Formula; Symmetry; System; Functional; Remark; Result; observed
CdZn4S2Se3; R3m, #160; (11-20)-oriented surface, 4.0 Å film; DFT-LDA; doubtful: it includes the strain energy of another functional's geometry; surface energy per unit area 0.43 J/m^2; -
ScNb2Si2; P4/mbm, #127; (1 0 0)-oriented surface, 10.3 Å film; GGA-PBEsol; -; electron work function 3.95 eV; -
K2LiBO3; P1, #1; N_O (site 3 of 3), 1 in 18; r²SCAN; -; "total spin moment per cell 1 Bohr magnetons; highest spin magnetic moment among all atomic sites 0.473 Bohr magnetons"; -
Ti2HgBr4; C2/m, #12; -; HISS; -; calculated band-gap energy 0.69 eV; -
Y5Sb3; P63/mcm, #193; Pb_Sb, 1 in 12; AM05; -; DOS near E_F (about ±0.4 eV) 0.798 states/eV per atom; -
AgAlSeSO8; Cm, #8; -; HLE17; -; effective mass of electrons 0.80 mₑ; -
Hf2CSi; P63/mmc, #194; neutral Va_Hf, 32-atom cell; HSE; -; DOS near E_F (about ±0.4 eV) 0.245 states/eV per atom; -
SnGeN2; Ima2, #46; Bi_Sn, 1 in 8; GGA-PBEsol; doubtful: the moment doesn't fit the electron count, so bands are partly filled on this k-mesh; "total spin moment per cell 0.507 Bohr magnetons; highest spin magnetic moment among all atomic sites 0.029 Bohr magnetons"; -
Fe4Pt4Ni; I4/mmm, #139; (1 0 0)-oriented surface, 8.1 Å film; HISS; doubtful: it includes the strain energy of another functional's geometry; surface energy per unit area 2.13 J/m^2; -
Rh2NiGa3; P4/mmm, #123; Al_Ga (14-fold site), 1 in 12; DFT-LDA; -; DOS near E_F (about ±0.4 eV) 0.460 states/eV per atom; -
CaAs2; Pnma, #62; Si_As (7-fold site), 1 in 16; r²SCAN+rVV10; doubtful; "total spin moment per cell 0.481 Bohr magnetons; highest spin magnetic moment among all atomic sites 0.078 Bohr magnetons"; -
CaNi4Sn6; I-42m, #121; (0 0 1)-oriented surface, 14.0 Å film; GGA-PBEsol; -; surface energy per unit area 0.60 J/m^2; -
MnFe3; P63/mmc, #194; (0001)-oriented surface, 5.8 Å film; GGA-PBEsol; doubtful; "DOS near E_F (about ±0.2 eV) 1.161 states/eV per atom; spin polarization near E_F -18.28 %; highest spin magnetic moment among all atomic sites 2.372 Bohr magnetons"; -
Ti3Al; Pmmn; (001) surface, 10.1 Å film; DFT-LDA; -; calculated band-gap energy 0.00 eV; bulk Ti3Al (P63/mmc): band gap = 0 eV (metallic, no gap)
Zn2PBr; I-42d; neutral P-on-Br antisite, 32-atom cell; HSE; -; calculated energy separation between the highest filled and lowest empty states 0.000 eV; -
manganese selenide; P63mc, #186; (10-10)-oriented surface, 14.3 Å film; HSE; not the ground state; magnetization M 2.50 μB/atom; -
Ta2W2O11; R-3m, #166; Zr_Ta, 1 in 4; r²SCAN+D3(BJ); -; "unit-cell edge length a 5.686 Å; cell length c 25.42 Å; average bond length at the dopant site (6 nearest neighbors) 2.066 Å; per-atom volume change ΔV/V_0 2.430 %"; -
CsClF2; R-3m, #166; -; SOGGA11-X; -; "calculated largest energy gap near the Fermi level 7.923 eV; calculated energy separation between the highest filled and lowest empty states 7.923 eV"; -
Pd2SnP; Pnma, #62; (1 0 0)-oriented surface, 13.8 Å film; r²SCAN; -; electron work function 4.42 eV; -
La3SnO3; C2/m, #12; In_Sn, 1 in 4; r²SCAN; doubtful: the average over energy may be far from the value at the Fermi level itself, and can even change the other way; DOS near E_F (about ±0.4 eV) 0.191 states/eV per atom; -
Pb3Zn2S5; C2/m; -; r²SCAN+rVV10; -; cell volume per atom 24.2 A^3/atom; -
Y2Ni2Te; P-6m2, #187; neutral Ni_i, 35-atom cell, from the pure elements; HSE; doubtful: it includes the strain energy of another functional's geometry; defect formation energy 0.21 eV; -
PrLiIn5; P4/mmm, #123; -; HSE; -; calculated band-gap energy 0.00 eV; -
Mg2ZrPt3; P4/mmm, #123; Hf_Zr, 1 in 4; mBEEF; -; DOS near E_F (about ±0.4 eV) 0.469 states/eV per atom; -
Au7Ag2; P-31m; -; r²SCAN; -; calculated band-gap energy 0.00 eV; -
LiBa3Ru2O9; P-3m1, #164; -; r²SCAN; -; DOS near E_F (about ±0.4 eV) 0.623 states/eV per atom; -
SrLaAs2O8; I-4, #82; Pb_As (site 1 of 2), 1 in 4; HSE; -; DOS near E_F (about ±0.4 eV) 0.512 states/eV per atom; -
Sn3GeSi2; Cm, #8; (0 1 0)-oriented surface, 4.2 Å film, hydrogen-capped; HISS; doubtful: this k-mesh is coarse for a metal; VBM depth below vacuum 5.51 eV; -
Sc6PtBi2; P31m, #157; neutral Pt_Bi, 27-atom cell, from the pure elements; r²SCAN; -; defect formation energy -0.54 eV; -
Y5AsSb4; I4/mmm, #139; (1 1 0)-oriented surface, 12.1 Å film; GGA-PBEsol; -; surface energy per unit area 0.63 J/m^2; -
SrMg2Sn2; P4/nmm, #129; -; r²SCAN; -; "unit-cell edge length a 4.790 Å; cell length c 12.16 Å"; -
ScCoPtGa; F-43m, #216; (1 1 0)-oriented surface, 6.5 Å film; PET-OMat-S (machine-learned potential); -; surface energy per unit area 1.32 J/m^2; -